Sr2InRh3O8 [R3m]
functional: GGA-PBEsol
bulk elastic modulus: 126 GPa

NiLuZn [P-62m]
functional: SevenNet-l3i5 (machine-learned potential)
bulk elastic modulus: 90 GPa

ZrV2N3 [P4/mmm]
functional: PET-OMat-S (machine-learned potential)
bulk elastic modulus: 244 GPa

TaWV4 [Cmmm]
functional: PET-OMat-S (machine-learned potential)
bulk elastic modulus: 187 GPa

zinc metagermanate ilmenite
functional: PET-OMAD-S (machine-learned potential)
bulk elastic modulus: 180 GPa

NaLiHgSiSe4 [I-4]
functional: GGA-PBEsol
bulk elastic modulus: 35 GPa

MgWSe4 [P2/c]
functional: GGA-PBEsol
bulk elastic modulus: 57 GPa

Ta2W2Re [I4mm]
functional: PET-OMAD-S (machine-learned potential)
bulk elastic modulus: 257 GPa